First-principles data

## zinc-blende GaAs [F-43m], vacancy of Ga next to interstitial H, charge 0, spin 1, about Cs symmetry, nucleus: As with 4 Ga at 2.45 to 2.48 Å, 4.08 Å from the atom with the most spin, mean of 2 alike
r2SCAN on HSE06 geometries results
remark: the ground state is unsure; the isotropic part lacks core polarization; in a test radical the isotropic part was over 25% off the all-electron value
isotropic ⁷⁵As hyperfine coupling a: 14.3 MHz
axial ⁷⁵As hyperfine coupling b (A∥ = a + 2b): 8.64 MHz